Calculated properties

When selenium incorporated on the bromine sublattice (site 1 of 2) in Tl2ReBr6 (C2/m) (1 of 24 replaced) is calculated with LDA (remark: not the ground state; doubtful: it includes the strain energy of another functional's geometry), the substitution energy is 1.22 eV. We ran HSE06 on gallium incorporated on the silicon sublattice (6-fold site) in SrAu3Si2 (P-1) (1 of 8 replaced) and found that its substitution energy is -0.48 eV. When silicon incorporated on the aluminum sublattice (site 1 of 3) in InAl3B2P6 (P3m1) (1 of 9 replaced) is calculated with SCAN (remark: doubtful: it includes the strain energy of another functional's geometry), the substitution energy is 1.52 eV. When mercury incorporated on the aluminum sublattice (4-fold site) in BaPt2Al2 (Cmme) (1 of 12 replaced) is calculated with r²SCAN+SOC (remark: doubtful: it includes the strain energy of another functional's geometry), the substitution energy is 0.86 eV. We ran MACE-MPA-0 (machine-learned potential) on zinc incorporated on the palladium sublattice (site 2 of 2) in Ca2Pd (P31m) (1 of 9 replaced) and found that its substitution energy is 1.13 eV. We ran r²SCAN on indium incorporated on the gold sublattice in YNiAu (P21/c) (1 of 8 replaced) and found that its substitution energy is 0.39 eV. We ran PBEsol on hydrogen incorporated on the oxygen sublattice in bromellite (BeO) (1 of 36 replaced) and found that its substitution energy is 8.98 eV. We ran r²SCAN on nickel incorporated on the silver sublattice in α′-Ag3In (1 of 24 replaced) and found that its substitution energy is 0.45 eV. When gold incorporated on the silver sublattice in φ-AgIn2 (I4/mcm) (1 of 8 replaced) is calculated with HSE06, the substitution energy is -0.45 eV. When mercury incorporated on the zinc sublattice in CaZnF5 (C2/c) (1 of 4 replaced) is calculated with AM05 (remark: doubtful: it includes the strain energy of another functional's geometry), the substitution energy is 1.93 eV. When magnesium incorporated on the titanium sublattice in MnTiVSe4 (P1) (1 of 4 replaced) is calculated with HSE06, the substitution energy is 1.10 eV. We ran r²SCAN on tellurium incorporated on the iodine sublattice in MgH4O2I2 (C2/m) (1 of 6 replaced) and found that its substitution energy is 2.40 eV.